First-principles data

## tetragonal WRu3CoSi5 (space group P4mm), -1.2% (001) biaxial strain
HSE12s results
electronic density of states near the Fermi level (within about 0.2 eV): 0.362 states/eV per atom
total energy per atom referenced to zero strain: 6.249 meV/atom
average in-plane normal stress (+ tensile, − compressive): -6.944 GPa

## Cd3Zn2Te4Se (space group Cm), at 3 GPa
vdW-DF results
harmonic average of the effective mass of holes over crystal directions: 0.200 m0

## Zn2Pb4I11Br (space group Pm)
DFT (LDA) results
harmonic average of the effective mass of holes over crystal directions: 1.427 m0

## Ni3Pt (space group P63/mmc), on the lattice of Ni3Fe
optPBE-vdW results
electronic density of states near the Fermi level (within about 0.2 eV): 1.685 states/eV per atom
spin polarization ratio near the Fermi energy: -61.00 %
maximum spin magnetic moment on a single atom: 0.602 μ_B

## trigonal Zn5HgSe3Te3 (space group P3m1), external pressure of 0.5 GPa
HSE12 results
optical absorption threshold at 10 per micron: 3.432 eV
589 nm reflectivity: 22.70 %
refractive index at a wavelength of 589 nm: 2.806
k (589 nm): 0.188
refractive index at a wavelength of 193 nm: 2.436
k (193 nm): 2.004

## cubic Ca8Ir (space group Fm-3m)
PET-OMat-S (machine-learned potential) results
volume: 38.8 Å³ per atom

## trigonal Mg3Hg3Se4Te2 (space group P3m1)
DFT (r2SCAN) results
B_0: 45 GPa

## monoclinic TlSeO2F (space group P2_1/m)
DFT-PBEsol results
harmonic average of the effective mass of holes over crystal directions: 1.759 m0

## tetragonal niobium(IV) fluoride (space group I4/mmm), +1% (001) biaxial strain
r2SCAN+D3(BJ) results
total energy per atom referenced to zero strain: 2.691 meV/atom
average in-plane normal stress (+ tensile, − compressive): 3.221 GPa

## trigonal SnF2O3S2 (space group P3_121)
r2SCAN+D3(BJ) results
calculated energy band gap: 0.40 eV

## tetragonal MnCoCu2Te4 (space group P-42m)
DFT (r2SCAN) results
ΔH_f: -0.20 eV atom⁻¹

## cubic Sr2Au6In (space group Fm-3m), external pressure of 1 GPa
DFT (r2SCAN) results
remark: doubtful
electronic density of states near the Fermi level (within about 0.2 eV): 0.224 states/eV per atom

## orthorhombic Rb2Ag2ZrSe4 (space group C222), external pressure of 1 GPa
DFT (r2SCAN) results
optical absorption threshold at 10 per micron: 2.874 eV
589 nm reflectivity: 20.33 %
refractive index at a wavelength of 589 nm: 2.642
k (589 nm): 0.000
refractive index at a wavelength of 193 nm: 1.907
k (193 nm): 1.058

## Mn6Zn7 (space group R-3m)
MACE-MPA-0 (machine-learned potential) results
remark: not the ground state
elastic stiffness c44: 27.47 GPa
Poisson's ratio (Voigt–Reuss–Hill average): 0.246
polycrystalline P-wave velocity: 3.970 km s⁻¹
v_t (polycrystal): 2.305 km s⁻¹
θ_D^el: 315.9 K

## inverse Heusler Mn2CoGe (space group F-43m)
r2SCAN-L results
remark: doubtful
volume: 11.8 Å³ per atom

## orthorhombic ordered Cd0.5Zn0.5SnO2 (space group Imm2)
rev-vdW-DF2 results
ΔH_f: -1.21 eV atom⁻¹